First-principles data

With r²SCAN+rVV10, we obtain for one P atom on suspended monolayer hexagonal BN with a single B vacancy, its 3 rim atoms substituted with O (at its landing site) (remark: within the noise) a harmonic wavenumber of the guest with the sheet held still (highest mode) of 56 cm-1, a harmonic wavenumber of the guest with the sheet held still (2nd highest mode) of 44 cm-1 and a harmonic wavenumber of the guest with the sheet held still (3rd highest mode) of 27 cm-1.

Calculations on atomic hydrogen (one atom) on freestanding 1L 1H-MoS2 with one vacancy in the top S sublayer (at the maximum of the minimum-energy path through the sheet) with r²SCAN+rVV10 yield a harmonic wavenumber of the guest with the sheet held still (highest mode) of 1566 cm-1, a harmonic wavenumber of the guest with the sheet held still (2nd highest mode) of 1103 cm-1 and a harmonic wavenumber of the guest with the sheet held still (3rd highest mode, negative if imaginary) of -604 cm-1.